{"formula": "ZrPt31S32", "sg": "Imm2, No. 44", "xc": "r²SCAN", "net spin moment [μB per atom]": 0.00}
{"formula": "Ba4LiB3N6", "sg": "Im-3m, No. 229", "xc": "r²SCAN", "net spin moment [μB per atom]": 0.00}
{"formula": "VUC2", "sg": "Pnma, No. 62", "xc": "r²SCAN+rVV10", "net spin moment [μB per atom]": 0.00}
{"formula": "Nb4Co2S13", "sg": "C2/m, No. 12", "xc": "r²SCAN+rVV10", "net spin moment [μB per atom]": 0.00}
{"formula": "In3Ru", "sg": "P42/mnm, No. 136", "xc": "r²SCAN", "net spin moment [μB per atom]": 0.00}
{"formula": "Ba4Nb4O11", "sg": "P4/mmm", "xc": "r²SCAN", "net spin moment [μB per atom]": 0.00}
{"formula": "Ba24Ge7ReO40", "sg": "I-4m2, No. 119", "xc": "r²SCANh", "remark": "the magnetic order is undecided", "net spin moment [μB per atom]": 0.04}
{"formula": "Pd6S", "sg": "P21/c, No. 14", "xc": "r²SCAN", "net spin moment [μB per atom]": 0.00}